At the DD-r2SCAN level, a vacancy of N next to interstitial H in β-Si3N4 [P63/m] (on the N site with 3 Si neighbours at a mean 1.74 Å, net spin 1 μB at charge -1 and 0 μB at charge -2, in a metastable form at charge -1) (remark: one charge is never the lowest (negative U); such values missed their lab check) shows a photoluminescence linewidth at 0 K for recombination of a conduction-band electron with the defect in charge state -1 of 0.62 eV and a luminescence band width at 0 K for capture of a hole by the defect with charge -2 of 0.61 eV.
According to RPBE, a single Cl adatom on bare θ-TaN(0001), ending in Ta (remark: not checked against measurements) has an adsorption energy relative to the free atom (negative = bound) of -4.442 eV.